First-principles data

## SnPbS4 in P3m1, 1 + 1 superlattice
r2SCAN+D3(BJ) results
average lattice thermal conductivity at 300 K: 5.758 W/(m·K)
κ_lat ⊥ c at 300 K: 8.205 W/(m·K)
lattice thermal conductivity parallel to c (300 K): 0.865 W/(m·K)
average lattice thermal conductivity of the isotopically pure crystal at 300 K: 5.819 W/(m·K)